Formula, Symmetry, Case, Theory, Remark, Result
AgAlLi2, "F-43m, No. 216", -, PBEsol, -, θD^el 367.6 K
AlAuC2Mn6, "P4/mmm, No. 123", -, PBEsol, -, elastic stiffness constant C13 101.3 GPa; elastic stiffness constant C33 380.4 GPa; elastic stiffness constant C44 87.29 GPa; maximum local spin moment 2.614 Bohr magnetons
N3TiVZr, "P3m1, No. 156", "(11-20) biaxial strain, ε = -1%", PBEsol, -, average volume per atom 9.7 Å³ per atom
AlFeLa2O6, "Fm-3m, No. 225", under 5 GPa pressure, PBEsol+U, -, net spin moment 0.50 μ_B/atom
AlGa5N6, "R3, No. 146", -, MACE-MPA-0 (machine-learned potential), -, elastic stiffness constant C44 84.76 GPa; Voigt-Reuss-Hill Poisson ratio ν_VRH 0.234; Vickers hardness HV from an empirical formula 15.50 GPa; longitudinal acoustic velocity (polycrystalline average) 7.314 km/s; transverse acoustic velocity vT in polycrystalline form 4.311 km/s; θD^el 629.8 K
AlLaO6Sc2, "R3, No. 146", lattice parameters set to Sc2InAlO6 values, MS2, -, hole effective mass mh* harmonically averaged over directions 1.745 m_e
CrReS6, "P4/m, No. 83", under 5 GPa pressure, r²SCAN, -, electronic DOS in a window of about ±0.2 eV centered on the Fermi energy 0.407 states/eV per atom
C2Hf, "P6/mmm, No. 191", -, LDA, -, electronic DOS in a window of about ±0.2 eV centered on the Fermi energy 0.274 states/eV per atom; mean Fermi speed 8.666 10⁵ m/s
RhW, "P4/mmm, No. 123", -, RPBE, -, enthalpy of formation -0.15 eV/atom
LaO3Sb, "P21/m, No. 11", -, LDA, doubtful, hole effective mass mh* harmonically averaged over directions 1.914 m_e
Co8Nb3Ti, "P-4m2, No. 115", -, MACE-MPA-0 (machine-learned potential), -, bulk modulus B0 217 GPa
AlInPSb, "Pmm2, No. 25", -, PET-MAD-S 1.6 (machine-learned potential), -, average volume per atom 27.2 Å³ per atom